First-principles data

compound	case	functional	remark	isotropic ²⁷Al hyperfine coupling a [MHz]	axial ²⁷Al hyperfine coupling b (A∥ = a + 2b) [MHz]
sapphire (alumina)	Mo_{i}, charge +1, spin 1/2, about Ci symmetry, nucleus: Al with 6 O at 1.80 to 2.17 Å and 1 Mo at 2.26 Å, 2.26 Å from the atom with the most spin, mean of 2 alike	PBEsol on HSE06 geometries	the isotropic part lacks core polarization	-23.1	0.72
aluminum nitride	(Ca_{Al}–Mg_{Al}) defect complex, charge -1, spin 1/2, about Cs symmetry, nucleus: Al with 4 N at 1.88 to 1.90 Å, 3.22 Å from the atom with the most spin	DD-PBE0 on HSE06 geometries	the isotropic part lacks core polarization	1.24	0.68